Calculated properties

## Zr5Ge2 (C2/c), (42-1) surface
r2SCAN results
specific surface energy: 1.8 J/m²

## PbCdBr4 (P2/c), (010) surface
r²SCAN+rVV10 results
specific surface energy: 0.3 J/m²